SnGe2SeTe2 (P3m1), (11-20) surface, 8.3 Å film | rSCAN | calculated smallest direct gap 0.806 eV
MoPt2 (Immm), (001) surface, 16.5 Å film | DFT-PBEsol | γ_surf 2.70 J/m²
ZrTi2SnTe8 (P2/m) | PBE+D3(BJ) | average spacing between neighboring layers 6.378 angstrom
ZnSiN2 (P3m1, #156), (11-20) slab, 4.6 Å film | DFT-PBE (remark: doubtful: it includes the strain energy of another functional's geometry) | γ_surf 1.23 J/m²
WTiGe2 (Pmm2) | DFT-r2SCAN | unit-cell parameter a 3.129 angstrom | b-axis lattice constant 4.078 angstrom | unit-cell edge length c 4.910 angstrom
ordered Ge0.25Si0.75O2 (Cmmm, #65), neutral vacant silicon site (site 2 of 2), 24-atom cell | DFT-r2SCAN | total spin magnetic moment of the cell 3.969 μ_B | max. atomic spin moment m_s 0.576 μ_B
Sc2O3 (C2/m, #12), (1 0 0) slab, 5.6 Å film | PW91 (remark: doubtful: it includes the strain energy of another functional's geometry) | γ_surf 0.86 J/m²
Zr4NiPd3Sn4 (P-43m, #215) | PET-OMat-S (machine-learned potential) | B_0 117 GPa